Calculated properties

- ordered LiCl₀.₇₅Br₀.₂₅ [Pm3̄m], -1.2% biaxial strain parallel to (001): WC energy relative to the unstrained cell 1.535 meV/atom, mean in-plane stress, positive in tension -0.933 GPa
- lutetium orthoniobate (LuNbO₄) [P2/c]: r2SCAN lowest optical phonon at the zone centre (negative if imaginary) 111.6 cm⁻¹, mean electronic relative permittivity 4.693, long-wavelength refractive index (mean over directions) 2.166
- Ga₂Se₂Te [I4₁md], -0.5% [001] uniaxial strain: AM05 energy relative to the unstrained cell 0.119 meV/atom, uniaxial stress, positive in tension -0.177 GPa
- HfTi3Sn8 [P422]: r2SCAN calculated band gap 0.0 eV
- Mg₂Ge₂PBi₃ [C2], +4.5% shear deformation between [001] and [010]: r2SCAN (remark: without LO-TO splitting) highest zone-center phonon 348 cm⁻¹
- Bi3S3O2 [I4/mmm], +0.8% biaxial strain in the (001) plane: r2SCAN+D3(BJ) strain normal to the (001) plane -0.598 %
- ordered Mg₀.₂₅Cd₀.₇₅S [R3m], -1.5% biaxial strain parallel to (101̄0): mBEEF energy relative to the unstrained cell 3.524 meV/atom, mean in-plane stress, positive in tension -1.304 GPa
- NiAs-type palladium monotelluride, -1.2% [11̄00] uniaxial strain: r2SCAN density of states within about 0.2 eV of the Fermi level 0.512 states/eV per atom, mean Fermi velocity 5.768 10⁵ m/s, energy relative to the unstrained cell 0.520 meV/atom, uniaxial stress, positive in tension -0.664 GPa
- Ba₂RuZnO₆ [Fm3̄m], -1% [111] uniaxial strain: PBEsol (remark: not the ground state) lowest optical phonon at the zone centre (negative if imaginary) 111.2 cm⁻¹
- TaW2Ti [Imm2]: MACE-MPA-0 (machine-learned potential) formation energy -0.1 eV per atom
- Mo₂Ru₃Ag₂Rh [Amm2]: PET-OMat-S (machine-learned potential) formation energy 0.3 eV per atom
- LiGaH [R3̄m]: r2SCAN lattice constant a 4.299 Å, mean distance from the Li site to its 4 nearest neighbours 2.358 Å